When H_i near HfO₂/In-terminated InP(001) (1.3 Å into the InP from interface 2, the lower cation-terminated (001) face of InP against HfO2, bonded to 1 O at charge +1, bonded to 1 Hf + 1 In at charge -1) is calculated with HISS (remark: one site in one model; shallow levels aren't counted; its depth differs with its charge), the stable charge state across the InP band gap is 1 e. We ran HISS on an In dangling bond (backed by two P and one O) with added OH near the interface of Al2O3 on In-terminated InP(001) (0.3 Å into the InP from interface 2, the lower cation-terminated (001) face of InP against Al2O3) (remark: one site in one model; shallow levels aren't counted; a lower structure may be missing; the passivant also bonds to other atoms) and found that its stable charge state across the InP band gap is 0.00 e.